r²SCAN run on ScCu6Al (Pm-3) finished: unscreened plasma energy of the conduction electrons = 4.20 eV, lowest plasmon energy = 13.44 eV, percentage of solar radiation absorbed by an opaque slab = 43 %, T_vis of a 10 nm film = 18 %, average interband ε₂ between 800 and 2500 nm = 23
r²SCAN run on Hf3N (R-3c) finished: unscreened plasma energy of the conduction electrons = 3.00 eV, minimum unscreened plasma energy over polarizations = 2.55 eV, lowest plasmon energy = 13.89 eV, percentage of solar radiation absorbed by an opaque slab = 49 %, T_vis of a 10 nm film = 26 %, hyperbolic bandwidth = 0.00 eV
r²SCAN run on Ta5Nb4Ir (P4/mmm) finished: unscreened plasma energy of the conduction electrons = 6.07 eV, minimum unscreened plasma energy over polarizations = 4.37 eV, lowest plasmon energy = 21.92 eV, −Re(ε)/Im(ε) at a wavelength of 633 nm = 0.55, percentage of solar radiation absorbed by an opaque slab = 32 %, T_vis of a 10 nm film = 26 %
r²SCAN run on YRhIrGe2 (I-4m2, #119) finished: unscreened plasma energy of the conduction electrons = 4.26 eV, minimum unscreened plasma energy over polarizations = 3.51 eV, lowest plasmon energy = 15.36 eV, percentage of solar radiation absorbed by an opaque slab = 46 %, T_vis of a 10 nm film = 30 %, hyperbolic bandwidth = 0.00 eV
r²SCAN run on Ni9CuGe2 (P4/mmm) finished: unscreened plasma energy of the conduction electrons = 3.37 eV, minimum unscreened plasma energy over polarizations = 2.95 eV, lowest plasmon energy = 17.57 eV, −Re(ε)/Im(ε) at a wavelength of 633 nm = 0.49, percentage of solar radiation absorbed by an opaque slab = 32 %, T_vis of a 10 nm film = 20 %
r²SCAN run on Sc4VRu5 (P4/mmm) finished: unscreened plasma energy of the conduction electrons = 5.54 eV, minimum unscreened plasma energy over polarizations = 3.78 eV, lowest plasmon energy = 11.03 eV, percentage of solar radiation absorbed by an opaque slab = 40 %, T_vis of a 10 nm film = 21 %, hyperbolic bandwidth = 0.00 eV
r²SCAN run on Nb2V3Fe (P6_3/mmc, #194) finished: unscreened plasma energy of the conduction electrons = 3.28 eV, minimum unscreened plasma energy over polarizations = 3.02 eV, lowest plasmon energy = 9.98 eV, percentage of solar radiation absorbed by an opaque slab = 38 %, T_vis of a 10 nm film = 13 %, hyperbolic bandwidth = 0.00 eV
r²SCAN run on FeCu5Al2 (P4/mmm, #123) finished: unscreened plasma energy of the conduction electrons = 6.72 eV, minimum unscreened plasma energy over polarizations = 6.27 eV, lowest plasmon energy = 17.10 eV, −Re(ε)/Im(ε) at a wavelength of 633 nm = 0.89, percentage of solar radiation absorbed by an opaque slab = 30 %, T_vis of a 10 nm film = 33 %
r²SCAN run on Ta4Mn3Ru (Pmmm, #47) finished: unscreened plasma energy of the conduction electrons = 4.16 eV, minimum unscreened plasma energy over polarizations = 3.46 eV, lowest plasmon energy = 22.31 eV, percentage of solar radiation absorbed by an opaque slab = 45 %, T_vis of a 10 nm film = 12 %, hyperbolic bandwidth = 0.00 eV
r²SCAN run on Ca2Ni3GaAs4 (P-4m2, #115) finished: unscreened plasma energy of the conduction electrons = 3.16 eV, minimum unscreened plasma energy over polarizations = 2.01 eV, lowest plasmon energy = 16.51 eV, percentage of solar radiation absorbed by an opaque slab = 47 %, T_vis of a 10 nm film = 40 %, hyperbolic bandwidth = 0.00 eV
r²SCAN run on Sc3HfAs4 (Cmmm) finished: unscreened plasma energy of the conduction electrons = 4.10 eV, lowest plasmon energy = 17.88 eV, percentage of solar radiation absorbed by an opaque slab = 58 %, T_vis of a 10 nm film = 34 %, hyperbolic bandwidth = 0.00 eV, average interband ε₂ between 800 and 2500 nm = 7.1
r²SCAN run on BaRh2Ga5 (Immm, #71) finished: unscreened plasma energy of the conduction electrons = 4.58 eV, minimum unscreened plasma energy over polarizations = 3.88 eV, lowest plasmon energy = 12.70 eV, −Re(ε)/Im(ε) at a wavelength of 633 nm = 0.40, percentage of solar radiation absorbed by an opaque slab = 39 %, T_vis of a 10 nm film = 30 %
r²SCAN run on Ti4CoPd3 (P4/mmm, #123) finished: unscreened plasma energy of the conduction electrons = 3.86 eV, minimum unscreened plasma energy over polarizations = 3.10 eV, lowest plasmon energy = 11.53 eV, −Re(ε)/Im(ε) at a wavelength of 633 nm = 0.20, percentage of solar radiation absorbed by an opaque slab = 39 %, T_vis of a 10 nm film = 32 %
r²SCAN run on Y2Pt2Au (P4/mbm, #127) finished: unscreened plasma energy of the conduction electrons = 4.14 eV, minimum unscreened plasma energy over polarizations = 4.02 eV, lowest plasmon energy = 11.31 eV, −Re(ε)/Im(ε) at a wavelength of 633 nm = 0.17, percentage of solar radiation absorbed by an opaque slab = 41 %, T_vis of a 10 nm film = 34 %
r²SCAN run on Ca5PtAu4 (P4/mmm) finished: unscreened plasma energy of the conduction electrons = 6.11 eV, minimum unscreened plasma energy over polarizations = 6.01 eV, lowest plasmon energy = 10.81 eV, −Re(ε)/Im(ε) at a wavelength of 633 nm = 0.52, percentage of solar radiation absorbed by an opaque slab = 33 %, T_vis of a 10 nm film = 42 %
r²SCAN run on SrMgAg2Ga (Imm2, #44) finished: unscreened plasma energy of the conduction electrons = 5.47 eV, minimum unscreened plasma energy over polarizations = 4.85 eV, lowest plasmon energy = 9.05 eV, −Re(ε)/Im(ε) at a wavelength of 633 nm = 1.2, percentage of solar radiation absorbed by an opaque slab = 28 %, T_vis of a 10 nm film = 38 %